We ran r2SCAN on TiCN2 (space group P2/c, no. 13) and found that its largest atomic magnetic moment is 0.70 μB, its saturation magnetic polarisation Js is 0.00 T, its modulus of the electron spin polarization P(EF) is 0.00 % and its magnetic energy difference ΔE = E_other − EFM (lowest-energy other order) is -11 meV per magnetic atom. We ran r2SCAN on the Li4OF2(0001) surface (space group R-3m, no. 166) and found that its surface energy per unit area is 0.3 J m⁻². We ran HSEsol on RbPaS3 (space group Cmcm) and found that its magnetic moment per atom is 0.0 μB/atom. We ran r2SCAN+rVV10 on Bi3Pd5Sc2 (space group Cm, no. 8) and found that its heat of formation is -0.6 eV per atom.